DFT results

According to RPBE on r2SCAN geometries, Ir on Ta's site in amorphous TaB2 (mean over sites) (remark: not checked against measurements; a learned potential made the glass; some hops differ from the host atom's; sites were chosen for an easy hop of the host's atom) has an energy gained on bringing a Ta vacancy from far away to a neighbouring site of 0.04 eV and a vacancy-hop activation energy relative to Ta self-diffusion (migration barrier difference minus binding energy) of -1.13 eV.